Calculated properties

When the reaction O-H* + HfCl4 → O-HfCl3* + HCl at a full inhibitor layer of imidazole (bound by imidazole + OH* → C3H3N2* + H2O; 3.3 per nm²) on amorphous HfO₂ with 6.7×10¹⁴ OH/cm² (1.19 nm² of surface per supercell) is calculated with optB88-vdW//r2SCAN+rVV10 (remark: not checked against measurements; one patch of a glass that a learned potential made), the energy change of reaction from isolated reactants to adsorbed products is -1.15 eV. We ran r2SCAN+rVV10 on the reaction [C2H5S2]* + Ru(tmm)(CO)3 → [C2H5S2]Ru(tmm)(CO)2* + CO (Ru(tmm)(CO)3 = tricarbonyl(trimethylenemethane)ruthenium) at a full inhibitor layer of 1,2-ethanedithiol (bound by ethanedithiol → C2H5S2* + ½ H2; 3.4 per nm²) on clean TiN(100) surface (1.78 nm² of surface per supercell) (remark: not checked against measurements; the reference layer relaxed to a lower form) and found that its energy change of reaction from isolated reactants to adsorbed products is 0.49 eV and its reaction energy from the separated reactants to the separated products is 0.59 eV.